Q: What does hybrid DFT (HSE06) give for an O vacancy near the interface of nitrided SiO2 on Si(001) (2.7 Å into the amorphous SiO2 from interface 1, at a site bonded to 2 Si, Fermi level at the VBM of Si, against O2 molecules) (remark: one site in one model; not checked against measurements)?
A: The defect formation energy in charge state +2 is 8.00 eV, the defect formation energy in charge state +1 is 6.78 eV and the defect formation energy in charge state 0 is 5.19 eV.